{"formula": "AlGaBN₃", "sg": "#20", "xc": "DFT (PBE)", "remark": "doubtful", "hole conductivity effective mass (directional harmonic mean) [m_0]": 0.977}
{"formula": "MgHfSi2O7", "sg": "C2", "case": "+1.2% biaxial strain in the (010) plane", "xc": "DFT (PBEsol)", "remark": "doubtful", "hole conductivity effective mass (directional harmonic mean) [m_0]": 2.442}
{"formula": "SnPbLa₂O₆", "sg": "#148", "xc": "DFT (PBEsol)", "hole conductivity effective mass (directional harmonic mean) [m_0]": 1.766, "shear modulus (VRH average) [GPa]": 41.17, "polycrystalline Young's modulus (Hill) [GPa]": 107.7, "C11 [GPa]": 199.9, "C12 [GPa]": 104.9}
{"formula": "GaIn₃P₄", "sg": "#38", "case": "+1.5% (001) biaxial strain", "xc": "DFT (PBEsol)", "hole conductivity effective mass (directional harmonic mean) [m_0]": 0.146, "energy relative to the unstrained structure [meV/atom]": 3.117, "mean biaxial stress (tension positive) [GPa]": 1.395}